DFT results

| Compound | Symmetry | System | Theory | Remark | Result |
|---|---|---|---|---|---|
| VWGeSi₃ | Cm | - | r2SCAN | - | theoretical density 8.060 g/cc; average nearest-neighbor distance 2.581 Å; lattice constant a 8.481 Å; b lattice parameter 3.211 Å; cell length c 6.390 Å; β (conventional cell) 112.0 degrees |
| Sr2Fe2OSe2F2 | I4/mmm | at 12 GPa | rVV10 | - | density of states within about 0.2 eV of the Fermi energy 0.518 states/eV per atom; spin polarization ratio near the Fermi energy 7.79 %; largest local magnetic moment (spin contribution) 2.909 μ_B |
| CaCl2 | Fm-3m | - | LDA | - | structural energy difference relative to the Pnnm form 2.84 meV atom⁻¹ |
| VTi2SiC4 | P3m1 | - | MS-PBEl | - | density of states within about 0.2 eV of the Fermi energy 0.285 states/eV per atom |
| Al2In2PAs3 | C2/m | - | LDA (VWN) | - | calculated electronic band gap 0.00 eV |
| ZnHgTe2 | P3m1 | -3% biaxial strain in the (11-20) plane | PBEsol | without LO-TO splitting | highest-frequency Γ mode without LO–TO splitting 193 cm^-1 |
| Pt₂B | Pnnm | - | r2SCAN | - | ΔHf -0.29 eV atom⁻¹ |
| LiVF6 | C2/m | +2.4% uniaxial strain along [001] | r2SCAN+D3(BJ) | - | total (electronic + ionic) dielectric constant 7.2 |